Calculated properties

r2SCAN+rVV10 gives N on the O site in antiperovskite Ba<sub>3</sub>SnO (1/8 substitution) (remark: doubtful) a substitutional energy of 4.10 eV.

r2SCAN gives a neutral P-site vacancy (site 1 of 3) in orthorhombic In<sub>6</sub>P<sub>5</sub>As (Pmm2, #25) (24-atom simulation cell) a mean outward NN displacement Δr around the defect of -0.213 Å and a largest displacement of a host atom of 0.335 Å.

SOGGA gives monoclinic ordered Mg<sub>0.25</sub>Cd<sub>0.25</sub>Zn<sub>0.5</sub>Se<sub>0.75</sub>S<sub>0.25</sub> (Cm, #8) (remark: doubtful: it includes the strain energy of another functional's geometry) a ΔE<sub>f</sub> of -0.74 eV atom⁻¹.

HSE06 predicts that a neutral Na interstitial in Na2FeGeS4 (I-4) (32-atom cell) (remark: doubtful) has a computed maximum gap around the Fermi energy of 0.923 eV and a computed ε(lowest unoccupied) − ε(highest occupied) of 0.923 eV.

optB88-vdW gives CrMn2Ni (P4/mmm) (remark: doubtful) a near-Fermi-level density of states (DOS, window half-width ≈ 0.4 eV) of 1.008 states/eV per atom and a largest single-site spin moment (m<sub>max</sub>) of 2.530 Bohr magnetons.

PBEsol predicts that monoclinic YNbO<sub>4</sub> (P2/c, #13) has a lowest optical phonon frequency at Γ (imaginary shown as negative) of 143.5 cm⁻¹, an average ε<sub>∞</sub> of 4.987 and a static refractive index n(0) averaged over directions of 2.233.

N12-SX gives tetragonal Na<sub>2</sub>CdTiO<sub>4</sub> (I-4, #82) a computed VBM–CBM gap of 4.50 eV.

PBEsol predicts that a slab model of the (100) surface of YIn<sub>6</sub> (ca. 10 Å thick, outermost indium exchanged for gallium) has a computed VBM–CBM gap of 0.00 eV.

PBEsol gives Cl on the S site in tetragonal Ga<sub>2</sub>S<sub>2</sub>Te (I4<sub>1</sub>md, #109) (1/12 substitution) a computed maximum gap around the Fermi energy of 1.137 eV and a computed ε(lowest unoccupied) − ε(highest occupied) of 0.000 eV.

r2SCAN gives Ta4Re3Ir (Pmmm) a near-Fermi-level density of states (DOS, window half-width ≈ 0.4 eV) of 0.575 states/eV per atom, a polycrystalline shear modulus in the Voigt-Reuss-Hill approximation of 133.4 GPa, a modulus of elasticity (Hill average) of 347.8 GPa, a Poisson's ratio (Voigt–Reuss–Hill average) of 0.304, a longitudinal wave velocity of the polycrystalline aggregate of 5.000 km s⁻¹ and a transverse acoustic velocity v<sub>T</sub> in polycrystalline form of 2.654 km s⁻¹.

r2SCAN+D3(BJ) gives a 2D form of trigonal HfTi<sub>2</sub>Te<sub>6</sub> (P-31m, #162) (2 monolayers) (remark: doubtful) an E<sub>vac</sub> − E<sub>F</sub> of 4.93 eV.

PBEsol predicts that CoCuAl3 (R3m) has a lattice parameter a of 2.740 Å and a c-axis length of 31.38 Å.

PBEsol gives tetragonal La<sub>2</sub>NiAu<sub>3</sub>Ge<sub>4</sub> (P-4m2, #115) a near-Fermi-level density of states (DOS, window half-width ≈ 0.4 eV) of 0.474 states/eV per atom.

r2SCAN gives Sn on the Sb site in cubic Sr<sub>4</sub>SbTe<sub>3</sub> (Pm-3m, #221) (1/4 substitution) a near-Fermi-level density of states (DOS, window half-width ≈ 0.4 eV) of 0.501 states/eV per atom.

r2SCAN+D3(BJ) gives the (10-11) surface of V2Ru (P-3m1) (10.7 Å film) a specific surface energy of 3.79 J/m2.

EAM (force field) predicts that orthorhombic Fe<sub>6</sub>CoPd<sub>5</sub> (Immm, #71) (remark: without LO-TO splitting) has a highest Γ-point phonon frequency of 249 cm⁻¹.